Computed values

| compound | symmetry | system | method | result |
|---|---|---|---|---|
| V2Zr2C3N | R-3m | fixed Ti2V2C3N cell | r2SCAN | density of states within about 0.2 eV of the Fermi level 0.366 states/eV per atom; shear modulus (Hill average) 233.4 GPa; Young's modulus (Hill average) 599.2 GPa; elastic constant C11 744.7 GPa; elastic constant C12 239.8 GPa; elastic constant C13 379.4 GPa |
| CuBa2O3 | Immm | uniaxially strained by -2.4% along [010] | r2SCAN | density of states within about 0.2 eV of the Fermi level 0.117 states/eV per atom; energy relative to the unstrained cell 4.083 meV/atom; uniaxial stress, positive in tension -3.057 GPa |